Simulation summary

According to r²SCAN, Zr5PdIn4 [P4/mmm] has a bulk modulus K of 106 GPa.

According to r2SCAN+rVV10, tetragonal MgHg2Cd2Se5 [I-4m2, No. 119] has a bulk modulus K of 53 GPa.

At the r²SCAN level, Bi2ZnPdO6 [R3] shows a bulk modulus K of 116 GPa.

At the r2SCAN+rVV10 level, BaHfTe3 [Pnma] shows a bulk modulus K of 39 GPa.

At the r²SCAN level, hexagonal ScPtSn [P-62m, No. 189] shows a bulk modulus K of 130 GPa.

At the r2SCAN+rVV10 level, tetragonal Nb2TeSe8 [I422, No. 97] shows a bulk modulus K of 28 GPa.

According to r²SCAN, orthorhombic Sc2MgPt2 [Immm, No. 71] has a bulk modulus K of 120 GPa.

At the r²SCAN level, tetragonal CaC4O4 [I4_1/amd, No. 141] shows a bulk modulus K of 68 GPa.

At the r²SCAN level, tetragonal V2Zn3 [I4/mmm, No. 139] shows a bulk modulus K of 113 GPa.

At the r2SCAN+rVV10 level, cubic AuCr2Te4 [Fd-3m, No. 227] shows a bulk modulus K of 66 GPa.

At the r²SCAN level, C-type RhP3O9 [Cc] shows a bulk modulus K of 68 GPa.

At the r2SCAN+rVV10 level, Y5IrTe4 [I4/mmm] shows a bulk modulus K of 65 GPa.